Computed values

PBEsol gives gallium aluminum nitride (Ga2AlN3) (I-4m2) (-2.25% biaxial strain in the (110) plane) a static dielectric constant of 9.5. r2SCAN gives Ba6BiSb2Br3 (C2/m) (remark: doubtful) a static dielectric constant of 14.1. PBEsol predicts that Lu3ScSe3O4 (Amm2) (remark: doubtful: the k-mesh, or the interpolation on it, may be too coarse) has a static dielectric constant of 54.0. r2SCAN gives Mg2ZrO4 (C2/m) a static dielectric constant of 14.4. PBEsol predicts that beryllium zinc sulfide (BeZn4S5) (I-4m2) has a static dielectric constant of 8.8. r2SCAN gives PbBiO2F (P21/m) a static dielectric constant of 27.1. PBEsol predicts that Cs2Ge2TeSeS4 (P1) has a static dielectric constant of 9.2. r2SCAN gives MgCdSSe (P3m1) a static dielectric constant of 7.8.